Relaxed structures from a DFT study of CHC adsorbed on Ir(100)

They can include metastable forms and reference structures, such as a clean host or a free molecule. Learned potentials proposed many of the starting structures, and made any amorphous part.

A slab (C2HIr80), relaxed in rev-vdW-DF2 with the first 48 atoms held:
83
Lattice="10.9144 0 0 0 10.9144 0 0 0 25" pbc="T T F"
Ir 0 0 6
Ir 2.729 0 6
Ir 5.457 0 6
Ir 8.186 0 6
Ir 0 2.729 6
Ir 2.729 2.729 6
Ir 5.457 2.729 6
Ir 8.186 2.729 6
Ir 0 5.457 6
Ir 2.729 5.457 6
Ir 5.457 5.457 6
Ir 8.186 5.457 6
Ir 0 8.186 6
Ir 2.729 8.186 6
Ir 5.457 8.186 6
Ir 8.186 8.186 6
Ir 1.364 1.364 7.929
Ir 4.093 1.364 7.929
Ir 6.822 1.364 7.929
Ir 9.55 1.364 7.929
Ir 1.364 4.093 7.929
Ir 4.093 4.093 7.929
Ir 6.822 4.093 7.929
Ir 9.55 4.093 7.929
Ir 1.364 6.822 7.929
Ir 4.093 6.822 7.929
Ir 6.822 6.822 7.929
Ir 9.55 6.822 7.929
Ir 1.364 9.55 7.929
Ir 4.093 9.55 7.929
Ir 6.822 9.55 7.929
Ir 9.55 9.55 7.929
Ir 0 0 9.859
Ir 2.729 0 9.859
Ir 5.457 0 9.859
Ir 8.186 0 9.859
Ir 0 2.729 9.859
Ir 2.729 2.729 9.859
Ir 5.457 2.729 9.859
Ir 8.186 2.729 9.859
Ir 0 5.457 9.859
Ir 2.729 5.457 9.859
Ir 5.457 5.457 9.859
Ir 8.186 5.457 9.859
Ir 0 8.186 9.859
Ir 2.729 8.186 9.859
Ir 5.457 8.186 9.859
Ir 8.186 8.186 9.859
Ir 1.364 1.365 11.813
Ir 4.091 1.368 11.813
Ir 6.821 1.37 11.819
Ir 9.551 1.368 11.813
Ir 1.364 4.098 11.818
Ir 4.085 4.087 11.806
Ir 6.821 4.085 11.812
Ir 9.556 4.088 11.806
Ir 1.364 6.822 11.829
Ir 4.094 6.814 11.826
Ir 6.821 6.826 11.803
Ir 9.548 6.814 11.828
Ir 1.364 9.545 11.821
Ir 4.087 9.556 11.815
Ir 6.821 9.561 11.817
Ir 9.554 9.556 11.814
Ir 0.001 0.005 13.637
Ir 2.727 0.005 13.637
Ir 5.45 0.016 13.634
Ir 8.193 0.016 13.634
Ir 0.001 2.729 13.637
Ir 2.727 2.729 13.637
Ir 5.449 2.726 13.637
Ir 8.194 2.726 13.637
Ir 2.73 5.45 13.641
Ir 0.001 5.451 13.642
Ir -0.001 8.192 13.64
Ir 2.731 8.193 13.639
Ir 5.447 5.444 13.733
Ir 8.195 5.444 13.734
Ir 5.45 8.229 13.71
Ir 8.194 8.228 13.711
C 6.821 6.381 14.83
C 6.822 7.729 15.23
H 6.822 8.155 16.236

A slab (C2HIr80), relaxed in rev-vdW-DF2 with the first 48 atoms held:
83
Lattice="10.9144 0 0 0 10.9144 0 0 0 25" pbc="T T F"
Ir 0 0 6
Ir 2.729 0 6
Ir 5.457 0 6
Ir 8.186 0 6
Ir 0 2.729 6
Ir 2.729 2.729 6
Ir 5.457 2.729 6
Ir 8.186 2.729 6
Ir 0 5.457 6
Ir 2.729 5.457 6
Ir 5.457 5.457 6
Ir 8.186 5.457 6
Ir 0 8.186 6
Ir 2.729 8.186 6
Ir 5.457 8.186 6
Ir 8.186 8.186 6
Ir 1.364 1.364 7.929
Ir 4.093 1.364 7.929
Ir 6.822 1.364 7.929
Ir 9.55 1.364 7.929
Ir 1.364 4.093 7.929
Ir 4.093 4.093 7.929
Ir 6.822 4.093 7.929
Ir 9.55 4.093 7.929
Ir 1.364 6.822 7.929
Ir 4.093 6.822 7.929
Ir 6.822 6.822 7.929
Ir 9.55 6.822 7.929
Ir 1.364 9.55 7.929
Ir 4.093 9.55 7.929
Ir 6.822 9.55 7.929
Ir 9.55 9.55 7.929
Ir 0 0 9.859
Ir 2.729 0 9.859
Ir 5.457 0 9.859
Ir 8.186 0 9.859
Ir 0 2.729 9.859
Ir 2.729 2.729 9.859
Ir 5.457 2.729 9.859
Ir 8.186 2.729 9.859
Ir 0 5.457 9.859
Ir 2.729 5.457 9.859
Ir 5.457 5.457 9.859
Ir 8.186 5.457 9.859
Ir 0 8.186 9.859
Ir 2.729 8.186 9.859
Ir 5.457 8.186 9.859
Ir 8.186 8.186 9.859
Ir 1.358 1.359 11.806
Ir 4.093 1.356 11.812
Ir 6.828 1.359 11.806
Ir 9.55 1.37 11.818
Ir 1.366 4.085 11.827
Ir 4.093 4.097 11.803
Ir 6.82 4.085 11.827
Ir 9.55 4.093 11.83
Ir 1.359 6.827 11.815
Ir 4.093 6.833 11.817
Ir 6.827 6.827 11.815
Ir 9.55 6.817 11.821
Ir 1.363 9.554 11.813
Ir 4.093 9.555 11.819
Ir 6.823 9.554 11.813
Ir 9.55 9.551 11.813
Ir 8.187 0.001 13.637
Ir 10.913 0.001 13.637
Ir 0 2.722 13.642
Ir 8.185 2.722 13.642
Ir 0.002 5.464 13.64
Ir 8.184 5.464 13.64
Ir 2.722 8.201 13.635
Ir 5.464 8.201 13.635
Ir 8.187 8.19 13.637
Ir 10.913 8.191 13.637
Ir 2.72 10.912 13.637
Ir 5.466 10.912 13.637
Ir 2.719 2.715 13.733
Ir 5.467 2.715 13.733
Ir 2.721 5.5 13.71
Ir 5.465 5.5 13.71
C 4.093 3.653 14.829
C 4.093 5 15.23
H 4.093 5.426 16.236
